DFT results

At the r²SCAN level, rhombohedral Sn2CdMgO6 [R3, no. 146] (+1.5% uniaxial strain along [0001]) shows an electron effective mass m* of 0.26 mₑ.

According to PBEsol, spinel manganese gallate (remark: not the ground state) has an electron effective mass m* of 0.17 mₑ.

According to vdW-DF-cx, orthorhombic MgGeN2 [Pna21] has an electron effective mass m* of 0.23 mₑ.

According to PBE, tetragonal ScLaZnO4 [I4mm, no. 107] has an electron effective mass m* of 0.69 mₑ.

At the LDA level, trigonal GaAlCu2O4 [P-3m1, no. 164] shows an electron effective mass m* of 0.56 mₑ.

At the LDA level, SnO [Cmc21] shows an electron effective mass m* of 0.27 mₑ.

At the PBEsol level, a sheet of Ga4TeSeS2 (+4% biaxial strain in its plane) shows an electron effective mass m* of 0.18 mₑ.

At the PBEsol level, tetragonal LuSi2NbO8 [I-4m2, no. 119] (+2.4% biaxial strain in the (100) plane) shows an electron effective mass m* of 2.01 mₑ.

At the r²SCAN level, YScAlN3 [Imm2] (remark: doubtful) shows an electron effective mass m* of 0.33 mₑ.

At the PBEsol level, rhombohedral Zr3Si3N8 [R-3m, no. 166] (on the lattice of Zr3Ge3N8) shows an electron effective mass m* of 0.51 mₑ.

At the LDA level, matlockite (PbFCl) shows an electron effective mass m* of 0.39 mₑ.

At the PBE level, BaAl2ZrO6 [R32] shows an electron effective mass m* of 0.86 mₑ.

At the PBEsol level, CdZnSSe [Pmm2] (+2.4% uniaxial strain along [010]) shows an electron effective mass m* of 0.10 mₑ.

According to PBEsol, cubic BST50 [Fm-3m, no. 225] (-4.5% uniaxial strain along [111]) has an electron effective mass m* of 0.52 mₑ.

At the optB88-vdW level, hexagonal Ga3AlB4N4P4 [P-6m2, no. 187] (remark: doubtful: the gap is so narrow that the bands may be inverted) shows an electron effective mass m* of 0.11 mₑ.

According to r²SCAN, hexagonal AgK5S3 [P-62m, no. 189] has an electron effective mass m* of 0.35 mₑ.

At the GLLB-SC level, monoclinic ZrHf3S5Se3 [Pm, no. 6] (remark: doubtful) shows an electron effective mass m* of 0.53 mₑ.

At the AM05 level, rhombohedral In3Y2N5 [R-3m, no. 166] shows an electron effective mass m* of 0.16 mₑ.

At the PBEsol level, monoclinic AlGa3Sc3N7 [Cm, no. 8] shows an electron effective mass m* of 0.42 mₑ.

At the PBE+D3 level, cubic Na3OCl [Pm-3m, no. 221] (on the lattice of Na3OBr) shows an electron effective mass m* of 0.36 mₑ.

According to PBE, a sheet of Sb4Se3Te3 (-3% biaxial strain in its plane) has an electron effective mass m* of 0.13 mₑ.

At the r²SCAN level, BaPbHf2O6 [P4/mmm] shows an electron effective mass m* of 0.82 mₑ.

At the LDA level, tetragonal GaYSrO4 [I4mm, no. 107] (remark: doubtful) shows an electron effective mass m* of 0.59 mₑ.

According to r²SCAN, rhombohedral AlGa2InO6 [R3, no. 146] has an electron effective mass m* of 0.27 mₑ.